compound; space group; system; functional; remark; defect formation enthalpy ΔH_f [eV]
Ga2AlN3; P3m1; neutral Al vacancy, 24-atom cell, from the pure elements; LDA; doubtful: it includes the strain energy of another functional's geometry; 9.55